First-principles data

[rev-vdW-DF2] (101) surface of α-cristobalite SiO2 with 4.9 Q³ silanols/nm², band of the twist of CH2 bonded to C and Si (mixed with the rock of CH3 bonded to C; the higher in wavenumber of 2 such; one mode per cell) at the reacting site after the step O-H* + Si(nPr)Cl3 → O-Si(nPr)Cl2* + HCl, lateral cell size 1.6 nm² (remark: such values missed their lab check in r2SCAN+rVV10; the product may have lower forms): harmonic wavenumber = 1195 cm-1
[GGA-PBEsol] H/Si(100)-(2×1) at 1 ML coverage (one H on each dimerized Si), band of the bend of SiH bonded to three Si (4 modes per cell) at the reacting site before the step Si-H* + MoO2Cl2 → Si-MoO2Cl* + HCl, lateral cell size 1.2 nm²: harmonic wavenumber (intensity-weighted mean) = 583 cm-1